Crystal; Symmetry; Theory; Result
Cu2Si2As3P; Pmn21; DFT-r2SCAN; "volumetric mass density 4.67 g cm⁻³; E_hull (compound itself excluded from the hull) 57 meV atom⁻¹; cohesive energy per atom 3.71 eV/atom; density of states at the Fermi energy 0.45 per eV per atom"
Li2Sr2N; R-3m; vdW-DF3-opt2; "volumetric mass density 2.51 g cm⁻³; E_hull (compound itself excluded from the hull) 65 meV atom⁻¹; density of states at the Fermi energy 0.36 per eV per atom"
CdHfF6; Fm-3m; DFT-r2SCAN; "volumetric mass density 4.48 g cm⁻³; E_hull (compound itself excluded from the hull) 26 meV atom⁻¹; cohesive energy per atom 5.05 eV/atom"
Zn3FeB6O13; Cm; r2SCAN+U; "volumetric mass density 4.16 g cm⁻³; E_hull (compound itself excluded from the hull) 0 meV atom⁻¹"